Task: estimate the PBE result for the cubic palladium diselenide(010) surface (6.3 Å thin film).
Answer: electronic DOS in a window of about ±0.2 eV centered on the Fermi energy 0.247 states/eV per atom

Q: What does rev-vdW-DF2 give for the (11-20) surface of PbCdSeTe (space group R3m) (6.4 Å film)?
A: The surface energy is 0.36 J m-2.

Task: estimate the LDA+SOC result for a free-standing 2D crystal of HfTiSiGeTe₈ (remark: doubtful: it includes the strain energy of another functional's geometry).
Answer: alloy formation energy referenced to the corresponding HfTiGe₂Te₈ and HfTiSi₂Te₈ sheets 0.303 meV atom⁻¹

Q: What does PBE give for the Al₄PBi₂Sb(112̄0) surface (space group P3m1, #156) (10.8 Å thin film)?
A: The average nearest-neighbour interatomic distance is 2.588 Å, the geometric slab thickness excluding atomic radii is 9.657 Å and the shortest interatomic distance is 2.306 Å.

Task: estimate the LDA result for a thin film exposing the (010) face of PtNiSi₂ (around 11 Å in thickness, indices relative to the ordered structure's axes).
Answer: electronic DOS in a window of about ±0.2 eV centered on the Fermi energy 0.340 states/eV per atom

Q: What does PW91 give for the (010) surface of Li2SbNbO6 (space group Amm2) (10.0 Å film)?
A: The EA is 6.23 eV.

Q: What does PBE give for Al₂Ga₂P₃As (space group Amm2, #38)?
A: The mean atomic volume is 21.7 Å^3/atom.

Task: estimate the r2SCAN result for a neutral P vacancy (next to 4 Al, 1 Ga and 1 Sc) in ScGaAl2P4 (space group P4/mmm) (under +3% of biaxial strain in the (001) plane, 32-atom cell, from the pure elements).
Answer: formation enthalpy 1.07 eV

In the lab, Si (Fd-3m) shows a bulk modulus of 98 GPa (isothermal).
Q: What does WC give for silicon (Si)?
A: The K0 is 92 GPa.

Task: estimate the PBEsol result for a neutral F interstitial in PbFCl (space group Pmmn, #59) (24-atom supercell at -2% equibiaxial strain parallel to (100), pure elements as reservoirs).
Answer: formation enthalpy 0.19 eV

Q: What does PBEsol give for BiSbV₂O₈ (space group P422, #89) (remark: doubtful)?
A: The mean clamped-ion dielectric constant is 11.18 and the static refractive index n(0) averaged over directions is 3.344.

Task: estimate the WC result for Na₂MgSiO₄ (space group Pc, #7).
Answer: computed largest energy gap near the Fermi level 3.689 eV and computed electronic gap between occupied and empty levels 3.689 eV